Computed values

1T-titanium ditelluride
functional: PBEsol+DMFT
max. long-lived d moment (PM state): 0.118 Bohr magnetons
maximum equal-time d-shell moment: 1.547 Bohr magnetons
effective mass enhancement: 1.153

Pd in Fm-3m
functional: PBEsol+DMFT
max. long-lived d moment (PM state): 0.139 Bohr magnetons
maximum equal-time d-shell moment: 0.740 Bohr magnetons
effective mass enhancement: 1.299

D019 Mn3Ge, -2.4% biaxial strain in the (11-20) plane
functional: PBEsol+DMFT
max. long-lived d moment (PM state): 2.919 Bohr magnetons
maximum equal-time d-shell moment: 3.257 Bohr magnetons

Mo4Cu in P-1
functional: PBEsol+DMFT
max. long-lived d moment (PM state): 0.095 Bohr magnetons
maximum equal-time d-shell moment: 1.758 Bohr magnetons
effective mass enhancement: 1.111

A15 Cr3Ir
functional: PBEsol+DMFT
max. long-lived d moment (PM state): 0.483 Bohr magnetons
maximum equal-time d-shell moment: 2.060 Bohr magnetons
effective mass enhancement: 1.444

Mg4RhNi in I422
functional: PBEsol+DMFT
max. long-lived d moment (PM state): 0.039 Bohr magnetons
maximum equal-time d-shell moment: 0.887 Bohr magnetons
effective mass enhancement: 1.100

Ti3Mg2 in R-3m, -2.4% biaxial strain in the (0001) plane
functional: PBEsol+DMFT
max. long-lived d moment (PM state): 0.619 Bohr magnetons
maximum equal-time d-shell moment: 1.836 Bohr magnetons
effective mass enhancement: 1.478

TiSi3C4 in Pmm2
functional: PBEsol+DMFT
max. long-lived d moment (PM state): 0.000 Bohr magnetons
maximum equal-time d-shell moment: 1.430 Bohr magnetons

Ti3Ag in Pm-3n
functional: PBEsol+DMFT
max. long-lived d moment (PM state): 0.261 Bohr magnetons
maximum equal-time d-shell moment: 1.689 Bohr magnetons
effective mass enhancement: 1.271

Hf3Co6AlIn2 in Immm
functional: PBEsol+DMFT
max. long-lived d moment (PM state): 0.445 Bohr magnetons
maximum equal-time d-shell moment: 1.447 Bohr magnetons
effective mass enhancement: 1.880

Cu3Co4Ge2 in P-3m1
functional: PBEsol+DMFT
max. long-lived d moment (PM state): 0.544 Bohr magnetons
maximum equal-time d-shell moment: 1.464 Bohr magnetons
effective mass enhancement: 1.811

Ni2AgCuIn2 in P3m1
functional: PBEsol+DMFT
max. long-lived d moment (PM state): 0.084 Bohr magnetons
maximum equal-time d-shell moment: 0.953 Bohr magnetons
effective mass enhancement: 1.296